Calculated properties

Crystal  Symmetry  Case  lab value  Theory  Remark  Highest Γ-point phonon frequency [cm-1]
HfW5N6  C2/m  -  -  PET-OMat-S (machine-learned potential)  without LO-TO splitting  659
Cd3Hg3SSe5  P3m1  -  -  PET-OMAD-S (machine-learned potential)  without LO-TO splitting  252
titanium magnesium aluminum carbide (Ti6MgAlC2)  P4/mmm  -  -  MACE-MPA-0 (machine-learned potential)  without LO-TO splitting  547
Ge5S2Se3  C2/m  -  -  MACE-MPA-0 (machine-learned potential)  without LO-TO splitting  194
Pb2SeTe  P4/mmm  under uniaxial strain of -0.75% in the [110] direction  -  GFN1-xTB (tight binding)  without LO-TO splitting  98
gallium(II) telluride  -  freestanding sheet, +1.5% in-plane biaxial strain  -  r²SCAN  without LO-TO splitting  286
Sn3S5Se  P3m1  -  -  PET-OMAD-S+D3(BJ) (machine-learned potential)  without LO-TO splitting  348
intermetallic K3Rb3Bi2  P-6m2  -  -  MACE-MPA-0 (machine-learned potential)  without LO-TO splitting  110
intermetallic IrCuAl2  P4/mmm  P = 8 GPa  -  PET-MAD-S 1.6 (machine-learned potential)  without LO-TO splitting  412
Cd4Zn2S5Te  P3m1  P = 1 GPa  -  PBE  without LO-TO splitting  317
NbPI  P-6m2  -  -  vdW-DF-cx  without LO-TO splitting  289
Na2Bi2S3Se  Imm2  -  -  PET-OMat-S (machine-learned potential)  without LO-TO splitting  217
C  R-3m  -1% biaxial strain in the (0001) plane  unstrained C (diamond, Fd-3m): highest zone-centre phonon 1331 cm⁻¹ (Raman)  rev-vdW-DF2  without LO-TO splitting  1637
tungsten trisulphide  Pm-3m  biaxially strained by +3% in the (001) plane  -  optB88-vdW  without LO-TO splitting  367
sodium copper bromide (NaCuBr2)  P4/mmm  -  -  PBE  without LO-TO splitting  202
GaBAs2  R3m  at the lattice parameters of GaBP2  -  PBEsol  without LO-TO splitting  719